Computed values

CaFe₃O₅ (calcium iron oxide) (Cmcm, #63) was studied in r2SCAN, where its magnetic moment equals 0.0 μB per atom.
LaTiGe₃ (lanthanum titanium germanide) (P6₃/mmc, #194) was studied in r2SCAN, where its magnetic moment equals 0.0 μB per atom.